DFT (LDA) predicts that a sheet of HfSSe (remark: doubtful) has a conduction band minimum below the vacuum level of 5.31 eV.

DFT-PBEsol predicts that a 2D form of InS (+0.75% uniaxial strain in its plane, at right angles to a shortest lattice vector) has a conduction band minimum below the vacuum level of 4.50 eV.

rev-vdW-DF2 predicts that a 2D form of Sb$_{2}$Se$_{2}$Te (+3% biaxial strain in its plane) (remark: doubtful) has a conduction band minimum below the vacuum level of 3.99 eV.

HSE03 predicts that a 2D form of SnGeSb$_{4}$Te$_{8}$ (-1% uniaxial strain along a shortest lattice vector) has a conduction band minimum below the vacuum level of 4.19 eV.